DFT (r2SCAN) gives Pt migration by the vacancy mechanism in Ta2N [P-31m] (on Ta's site, paired with a vacancy of Ta) a Bader charge of Pt in the lowest-energy configuration of -1.24 e, a magnetic moment of Pt in the lowest-energy state of 0 μB, a relaxation volume Ω_rel of the lowest-energy state of -2.3 Å³, a minimum Pt-Ta distance in the ground state of 2.47 angstrom and a minimum Pt-N distance in the ground state of 2.90 angstrom.

r2SCAN on HSE06 geometries gives a N–O defect pair (N_C–O_C) in diamond (C) (charge 0, spin 1/2, about Cs symmetry, nucleus: N with 3 C at 1.44 to 1.46 Å, part of the defect, 2.98 Å from the atom with the most spin) a ¹⁴N NQCC of -8.11 MHz and a ∫(ρ↑ − ρ↓) dV over the atom's Voronoi cell of 0.006 electrons.

RPBE ΔSCF on r2SCAN+rVV10 geometries gives a surface Co atom (bonded to 7 Si, and to I and Ti of the adsorbate; 0.4 Å below the adsorbate-free surface's top heavy atom; one of 2 alike) beside reacted TiI4 (split into I3Ti (on Co and Si) and I (on Co and Si)) on CoSi2(111) without adsorbates, its outer trilayer consisting of one Co plane between two Si planes (areal coverage of 0.91 per square nanometer) (remark: its lab check passed, but had no case like this; other products may be lower) a XPS chemical shift of Co 2p3/2 from the substrate component of -0.13 eV.

optB88-vdW//rev-vdW-DF2 predicts that the reaction Ti(N(CH3)2)3Cp(g) + 2 SiH4(g) → TiSi2(s) + C2H4(g) + 3 HCN(g) + 6 CH4(g) (remark: this method missed its lab check, putting depositions too far uphill) has an electronic contribution to the reaction energy of 0.87 eV, a reaction free energy at 200 °C with each gas at 1 bar of -4.09 eV, a reaction free energy at 300 °C with each gas at 1 bar of -5.10 eV and a reaction free energy at 400 °C with each gas at 1 bar of -6.10 eV.

r2SCAN+rVV10 predicts that Ni_6 on clean rutile TiO2(110) (lowest-energy 3D or upright configuration) (remark: depends on the slab's thickness) has a minimum intra-cluster Ni-Ni bond length of 2.27 angstrom, a minimum distance to surface O atoms of 1.98 angstrom, a Bader charge transfer from the cluster to the support (positive when the cluster loses electrons) of 1.47 e, a net Hirshfeld spin moment of the cluster of 5.2 μB and an adhesion energy of the cluster to the support, without cluster relaxation energy (positive = attractive) of 7.19 eV.

PBEsol on r2SCAN geometries gives Sn-for-Nb substitution in amorphous NbN (site average) (remark: not checked against measurements; a learned potential made the glass) a substitutional defect formation energy (bulk Sn and bulk Nb reservoirs) of 3.75 eV.

DFT (r2SCAN) predicts that gallium at the coincidence-lattice interface between Mo(110) and bcc Ta(110) (energetically most stable site, one solute per 0.63 nm², matched 9:8 in surface cells, 19.5° rotated, Ta at 1.1% and 1.1% strain) (remark: an idealized interface, with no sites tried inside the Ta; an atom of the conductor has entered the other material) has a minimum Ga-Mo distance from the solute of 2.59 angstrom, a minimum Ga-Ta distance from the solute of 2.66 angstrom, a QTAIM charge of the Ga solute of -0.74 e and a Voronoi volume of the Ga solute of 15.5 Å³.

r2SCAN molecular dynamics predicts that the recoil ejection of O from the surface of initially bare TiN(100), then modified (added O: 11.2 per nm²) (kick along the outward normal to the O atom, which has 2 O-Ti bonds to the surface and is outermost, 0.71 nm² cell at 0 K) (remark: not checked against measurements) has a threshold recoil energy of 9.78 eV and a ratio of the threshold recoil energy Tth to the fixed-atom removal energy E_rem of 1.14.

DFT (r2SCAN) gives interstitial O near the interface of amorphous HfO2 on amorphous InGa3Zn2O8 (1.1 Å into the amorphous InGa3Zn2O8 from interface 1, bonded to 1 Hf + 1 O at charge +2, bonded to 1 Ga + 1 Hf + 1 In at charge -2) (remark: one site in one model; includes a wider rearrangement of the stack; not converged with the cell's size; the same calculation in HSE06 missed its lab check) a spacing of the (q/q−1) and (q+1/q) charge transition levels, U_eff = ε(q/q−1) − ε(q+1/q), at q = 0 of 0.54 eV and a spacing of the (q/q−1) and (q+1/q) charge transition levels, U_eff = ε(q/q−1) − ε(q+1/q), at q = -1 of -0.76 eV.

r2SCAN + one-dimensional multiphonon theory with HSE06 coupling predicts that a N–vacancy defect pair (N_O–Va_Ga) in beta-Ga2O3 (mean bond lengths 1.84 Å to the 4 O neighbours of the Ga site and 1.87 Å to the 3 Ga neighbours of the O site, net magnetization 0 μB at charge +2 and 1 μB at charge +1) (remark: one charge is never the lowest (negative U); the same atoms are lower as another defect; it has rearranged away from the named sites; from an extrapolated curve; such values missed their lab check badly, and real capture can be far faster) has a direct multiphonon electron capture cross-section at room temperature, charge state +2 of 1.6e-14 cm².

r2SCAN+rVV10 with HSE06 band edges predicts that substitutional In on the Ge site in ordered GeSe0.75S0.25 [#2] (ordered alloy, Wyckoff 2i, site coordination 1 S + 2 Se, d_avg = 2.53 Å) (remark: this method missed its lab check on levels) has a 0–0 transition energy for electron capture starting from charge state 0 of 0.96 eV, a lattice relaxation energy for electron capture by the 0 charge state of 0.22 eV, a ⟨ħω⟩ (e⁻ capture, initial q = 0) of 22 meV, a S (Huang–Rhys, lower bound) for e⁻ capture at q = 0 of 9.9, a configuration-coordinate crossing-point barrier for electron capture by the 0 charge state of 0.64 eV and an emission FWHM at room temperature for electron capture in charge state 0 of 0.26 eV.

HSE06 ΔSCF on r2SCAN+rVV10 geometries predicts that an O atom (in C4H13N2OSi; bonded to H and Si; accepting an H bond from O, donating an H bond to O) of the adsorbed product of the step O-SiH(NMe2)2* + H2O2 → O-Si(NMe2)2(OH)* + H2O (earlier: SiH(NMe2)3 binds at O-H and loses NMe2 as HNMe2) on α-cristobalite SiO2(101) surface with 4.9 single silanol groups per nm² (areal coverage of 0.61 per square nanometer) (remark: not checked against measurements; the product may have lower forms) has a ΔEB(O 1s) relative to gas-phase H2O2 (O bonded to H and O) of -2.39 eV.